Calculated properties

Formula & System & Functional & Remark & net per-cycle Cu growth at 300 °C [atoms/nm²] & net per-cycle Cu growth at 400 °C [atoms/nm²] \\
\hline
thermal (non-plasma) ALD of Cu on Cu(111): CpCu(P(CH3)3) followed by O2 & doses: 10 Pa for 2 s then 100 Pa for 10 s, with 5 s purges & a mean-field microkinetic model on r2SCAN+rVV10//rev-vdW-DF2 (worse than guessing on published processes) & this model missed its lab check; the growth of metal is probably false, as such processes give oxides; the precursor already loosens a ligand as it lands; the model has no sink for the precursor's carbon, so any that stays limits growth; saturation is unsure, as dense layers rebuild the surface; self-limited growth & 5.6 & 6.0 \\